amorphous SiO<sub>2</sub> surface with an OH density of 4.1 nm⁻², reaction O-[C4H12NSi]* + HfCpCl3 → O-Hf(C5H5)Cl2* + [C4H12NSi]Cl (HfCpCl3 = trichloro(cyclopentadienyl)hafnium) at a full inhibitor layer of bis(dimethylamino)dimethylsilane (bound by SiMe2(NMe2)2 + H* → SiC4H12N* + C2H7N; 2.1 per nm²), 1.45 nm² periodic slab, gas held at 10 Pa
functional: transition-state theory on ωB97M-V//r2SCAN+rVV10
remark: not checked against measurements; one patch of a glass that a learned potential made; the slab has a lower form; with estimated vibrations
log10 of the net rate per site in s⁻¹ at 150 °C, ignoring competing reactions: -17.5
log10 of the net rate per site in s⁻¹ at 250 °C, ignoring competing reactions: -14.7
log10 of the net rate per site in s⁻¹ at 350 °C, ignoring competing reactions: -12.7